Computed values

Se vacancy with added H near the interface of amorphous HfO2 on monolayer WSe2, 1L-WSe2 side of interface 1, defect-interface separation 1.6 Å by r2SCAN+rVV10 (remark: one site in one model; the passivant doesn't stay bonded at the defect; its depth differs with its charge; the same calculation in HSE06 missed its lab check) → Et − EV (+1/0, ML WSe2) 0.36 eV